formula; symmetry; method; remark; formation energy from the elements [eV atom⁻¹]
hexagonal NiWSb2; P63/mmc, no. 194; PET-OMat-S (machine-learned potential); -; 0.25
YScIn2N4; R3m; r2SCAN+rVV10; doubtful: it includes the strain energy of another functional's geometry; -1.09
NbW3Co8; P-4m2; r2SCAN; -; 0.04
trigonal Ru3Co4Sn2; P-3m1, no. 164; r2SCAN; "not the ground state; doubtful: it includes the strain energy of another functional's geometry"; 0.31
YZnAl; P63/mmc; HSE06; doubtful: it includes the strain energy of another functional's geometry; -0.52
monoclinic LiNCO; Pm, no. 6; rev-vdW-DF2; -; -0.32
hexagonal LaHgGa; P63/mmc, no. 194; OFR2; doubtful: it includes the strain energy of another functional's geometry; -0.61
monoclinic IrSb3Se3S5; Cm, no. 8; r2SCAN-L; doubtful: it includes the strain energy of another functional's geometry; -0.27